[r2SCAN meta-GGA] InGaZnO4 with an amorphous structure, Ga atom (bonded to 4 O; to 5 O without the defect; 3.98 Å from the defect) at an O vacancy holding two H (charge 0; as two H on metals; the missing O was bonded to 3 In and 1 Zn; nearest metals In at 1.8 Å, Zn at 2.0 Å, In at 2.2 Å, In at 2.6 Å and Ga at 3.5 Å) (remark: not checked against measurements; a learned potential made the glass; includes a lasting rearrangement of the glass; with the core hole its sign may differ): initial-state Ga 1s binding-energy shift (relative to its element's mean in the defect-free film) = -0.16 eV, initial-state Ga 1s binding-energy shift (relative to the same atom without the defect) = 0.09 eV